First-principles data

Formula  Symmetry  Theory  Result
MgNi3S4  P-43m  r²SCAN  unit-cell parameter a 5.157 Å; crystallographic density Dx 3.978 g cm⁻³; average nearest-neighbor distance 2.273 Å; min. Mg–1NN distance 2.325 Å; longest Mg bond length in the first coordination shell 2.579 Å
Sn3Si2  R3m  HSE  atomic volume 28.6 Å^3/atom
PdMn8  I4/mmm  HISS  D(E) averaged from about 0.2 eV below to about 0.2 eV above EF 0.478 states/eV per atom
Be2Si2AsP3  C2  PET-OMat-S (machine-learned potential)  isotropic shear modulus μ (Hill approximation) 64.03 GPa; E_Hill 154.4 GPa; highest Γ-point phonon frequency of the simulation cell 584.4 1/cm; ΔE_mix vs. I-42d BeSiP2 and I-42d BeSiAs2 4.595 meV/atom; Poisson's ratio from the Hill-averaged bulk and shear moduli 0.206; longitudinal sound velocity vl (polycrystalline) 7.749 km s⁻¹